Computed values

| Compound | Case | Functional | Remark | d_min(Cl_ads-In_surf) [Å] | d_min(Ti_ads-O_surf) [Å] | O-H(surf)···Cl hydrogen bond length (shortest, H···Cl) [Å] | Largest Ti-Cl bond length change, adsorbed minus free molecule [Å] |
|---|---|---|---|---|---|---|---|
| TiCl4 adsorbate on a hydroxylated In2O3(111) surface (bixbyite structure) with a bridging OH coverage of 3.4 per nm² | molecular adsorption, coverage 0.56 nm⁻² | r²SCAN+rVV10 | a bond of the surface opens | 2.67 | 1.67 | 2.58 | 0.339 |